{"formula": "amorphous SiO2 with 4.1 OH per 100 Å² of surface", "case": "MoO2Cl2 adsorbed on a full inhibitor layer of bis(dimethylamino)dimethylsilane (bound by SiMe2(NMe2)2 + H* → SiC4H12N* + C2H7N; 2.1 per nm²), surface cell area 1.45 nm², p = 10 Pa", "xc": "transition-state theory on optB88-vdW//r2SCAN+rVV10", "remark": "not checked against measurements; one patch of a glass that a learned potential made; the slab has a lower form; with estimated vibrations", "base-10 logarithm of the equilibrium fractional coverage of the intact adsorbate at 400 °C, without reactions": -7.2}